Computed values

gas-phase dissociative ionization e⁻ + HNEt2 → NEt2⁺ (rearranged) + H + 2 e⁻, parent molecule: diethylamine by B2GP-PLYP-D3(BJ)//ωB97X-D3(BJ) (remark: this method's mean absolute error is over its lab check's limit) => thermochemical threshold at 0 K 8.94 eV